DFT results

Compound  Space group  Case  Theory  Result
TiPu3Rb2O12  R-3  -  r2SCAN+U  energy above hull (E_hull) 114 meV per atom; density 6.15 g/cm³
CsGdSe2O8  P-3  -  r²SCAN  average partial charge on cesium by Bader partitioning 0.92 e; average partial charge on gadolinium by Bader partitioning 2.31 e; average partial charge on selenium by Bader partitioning 3.02 e; average partial charge on oxygen by Bader partitioning -1.16 e
C24H36F3NO2  P1  -  r2SCAN+rVV10  C11 16.0 GPa; C12 7.4 GPa; C13 8.3 GPa; C22 17.7 GPa; C23 7.7 GPa; C33 20.0 GPa
Y6Ge2Te3Se  C2/m  -  r2SCAN+rVV10  density of states at the Fermi energy 0.33 per eV per atom
InAuS2  Pccm  -  r2SCAN+rVV10  effective mass of electrons 0.33 m_e
MoCa3O6  R-3  -  r2SCAN with spin–orbit coupling  VB spin splitting 0.00 meV; spin-splitting coefficient αVB 0.00 eV Å; spin splitting of the conduction band 0.00 meV; spin-splitting strength α in the conduction band 0.00 eV Å
VNa3Cl6  C2  -  r2SCAN+U+rVV10 shifted to the HSE06 gap  direct absorption edge (α = 1 μm⁻¹) 3.17 eV; calculated onset–gap separation (E_onset − E_gap) 0.16 eV; direct absorption edge (α = 10 μm⁻¹) 4.73 eV; 589 nm absorption coefficient due to k-conserving transitions 0.00 per μm; photovoltaic efficiency limit of a 0.5 μm film from direct optical transitions 1.1 %
C14H18N12O8Zn  P-1  -  r2SCAN+rVV10  ΔHf -0.33 eV/atom
CuScY  Pnma  -  r²SCAN  ρλ figure of merit along the worst transport axis 60.1 ×10⁻¹⁶ Ω m²
Sn2Hf5C3  R-3m  tin-119 Mössbauer spectra  r²SCAN  tin isomer shift referenced to SnO2 or CaSnO3 2.00 mm/s; quadrupole splitting ΔEQ of Sn 2.37 mm/s; principal EFG component Vzz at the Sn site -28.5 ×10²¹ V/m²; asymmetry parameter of the electric field gradient at Sn 0.00
Dy2LaCs3Se6  C2/m  -  r2SCAN+rVV10 shifted to the HSE06 gap  RI (λ = 589 nm, ⊥ ab plane) 2.34; nb(589 nm) 2.44; na(589 nm) 2.44
TaRuSi  P-62m  -  r²SCAN  mean interband ε″ (800–2500 nm) 36
CuIrTa  Imm2  -  r²SCAN  tantalum 5d occupation number per atom 4.0; Ta 5d-band center vs. EF (occupied states) -3.12 eV; iridium 5d occupation number per atom 8.0; Ir 5d-band center vs. EF (occupied states) -3.37 eV; copper 3d occupation number per atom 9.6; Cu 3d-band center vs. EF (occupied states) -3.43 eV
LaCu2As2O4Te2  C2/m  -  r²SCAN  average volume per atom 19.4 Å^3/atom
MnZn4Se4S  Imm2  -  r2SCAN shifted to the HSE06 gap  calculated onset–gap separation (E_onset − E_gap) 0.09 eV; direct absorption edge (α = 10 μm⁻¹) 3.80 eV; 589 nm absorption coefficient due to k-conserving transitions 0.00 per μm; photovoltaic efficiency limit of a 0.5 μm film from direct optical transitions 7.6 %
TaCa3N3  Cmcm  -  r²SCAN  C11 166 GPa; C12 83.2 GPa; C13 55.7 GPa; C22 121 GPa; C23 46.1 GPa; C33 148 GPa
VNb2Mg2O8  C2/c  -  r2SCAN+U  C46 4.3 GPa
NbV5(PO4)6  P1  -  r2SCAN+U shifted to the HSE06 gap  calculated onset–gap separation (E_onset − E_gap) 0.21 eV; direct absorption edge (α = 10 μm⁻¹) 2.62 eV; 589 nm absorption coefficient due to k-conserving transitions 1.7 per μm; photovoltaic efficiency limit of a 0.5 μm film from direct optical transitions 15.7 %
SnPd3O6  Cmmm  -  HSE06  maximum absolute local magnetic moment on Pd (atomic-sphere integration) 0.70 μ_B
UCeLi2F8  I-4  -  HSE06  maximum absolute local magnetic moment on U (atomic-sphere integration) 2.52 μ_B; maximum absolute local magnetic moment on Ce (atomic-sphere integration) 0.95 μ_B
LuRbPo2  R-3m  -  r2SCAN shifted to the HSE06 gap with spin–orbit coupling  calculated onset–gap separation (E_onset − E_gap) 0.57 eV; direct absorption edge (α = 10 μm⁻¹) 1.98 eV; 589 nm absorption coefficient due to k-conserving transitions 21 per μm; photovoltaic efficiency limit of a 0.5 μm film from direct optical transitions 18.6 %
HgKF3  Pm-3m  -  r2SCAN shifted to the HSE06 gap  long-wavelength index of refraction 1.58; electronic contribution to the dielectric constant 2.50; index of refraction at 589 nm 1.61; direct absorption edge (α = 1 μm⁻¹) 5.27 eV; calculated onset–gap separation (E_onset − E_gap) 2.99 eV; direct absorption edge (α = 10 μm⁻¹) 5.40 eV
ZrLa2N2S2  I4/mmm  -  r²SCAN  C11 257 GPa; C12 97.9 GPa; C13 48.6 GPa; C33 184 GPa; C44 46.5 GPa; C66 100 GPa
TaCs2I4Cl2  C2/m  -  r2SCAN+rVV10  average partial charge on cesium by Bader partitioning 0.83 e; average partial charge on tantalum by Bader partitioning 1.95 e; average partial charge on iodine by Bader partitioning -0.58 e; average partial charge on chlorine by Bader partitioning -0.64 e
AlRhNb6  Pm-3  -  r²SCAN  interband part of Im ε(ω) at a photon energy of 3 eV 17; interband part of Im ε(ω) at a photon energy of 5 eV 11
VScGe  P4/nmm  -  r²SCAN  principal EFG component Vzz at the Sc site -1.58 ×10²¹ V/m²; asymmetry parameter of the electric field gradient at Sc 0.00; unsigned quadrupole coupling constant (QCC) of Sc 8.41 MHz; highest pure quadrupole resonance frequency of scandium 1.80 MHz; principal EFG component Vzz at the V site 1.31 ×10²¹ V/m²; asymmetry parameter of the electric field gradient at V 0.00
Fe2Ra2RbF9  P1  -  HSE06  calculated smallest valence-to-conduction band separation at the same k-point 4.00 eV; calculated Eg (with SOC) 3.96 eV
PtTe2I  C2/m  -  r2SCAN+rVV10  ΔHf -0.35 eV/atom
ZnSr2SbP  Cmc2_1  -  r2SCAN+rVV10  average partial charge on strontium by Bader partitioning 1.43 e; average partial charge on zinc by Bader partitioning 0.18 e; average partial charge on antimony by Bader partitioning -1.34 e; average partial charge on phosphorus by Bader partitioning -1.70 e
Ir2LaO6  P-31m  -  r²SCAN  C11 237 GPa; C12 158 GPa; C13 117 GPa; C33 159 GPa; C44 55.3 GPa; C15 14.8 GPa
Rb3TlAu6Se5  P31m  -  r2SCAN+rVV10  calculated smallest valence-to-conduction band separation at the same k-point 2.46 eV; calculated Eg (with SOC) 2.25 eV
AuPtMg3  Fmmm  -  r²SCAN  unscreened Drude plasma energy 5.83 eV; lowest principal unscreened plasma frequency 5.52 eV; lowest-energy plasmon 9.09 eV; Q_LSP (−ε′/ε″) at 633 nm 1.0; opaque-surface solar absorptance α_sol 27 %; visible light transmission (VLT) through a 10 nm film 33 %